Crystal & Space group & Case & Method & Result \\
\hline
hexagonal AuCaSb & P6$_3$mc & - & revTPSS & D(E) averaged from about 0.2 eV below to about 0.2 eV above E$_F$ 0.107 states/eV per atom \\
Mg2Sc2Cu3 & R-3m & - & GGA-PBEsol & D(E) averaged from about 0.2 eV below to about 0.2 eV above E$_F$ 0.551 states/eV per atom; G$_{Hill}$ 29.05 GPa; Young's modulus E in the Hill approximation 76.64 GPa; c$_{11}$ 118.8 GPa; c$_{12}$ 74.98 GPa; c$_{13}$ 34.84 GPa \\
tetragonal MoSi$_2$C$_3$ & I$\bar{4}$m2 & - & MS-B86bl & D(E) averaged from about 0.2 eV below to about 0.2 eV above E$_F$ 0.510 states/eV per atom \\
cubic SnInSb & F$\bar{4}$3m & on the lattice of InSnBi & MS2 & D(E) averaged from about 0.2 eV below to about 0.2 eV above E$_F$ 0.451 states/eV per atom; mean Fermi velocity ⟨v$_F$⟩ 6.772 10⁵ m/s \\